[r2SCAN] Sr3ZnTa2O9 [P-3m1], (01-12) surface: valence band maximum below the vacuum level = 5.86 eV
[r2SCAN] intermetallic Fe5GaAl2 [I4/mmm, No. 139]: mean E_vac for a set of vacancies = 1.44 eV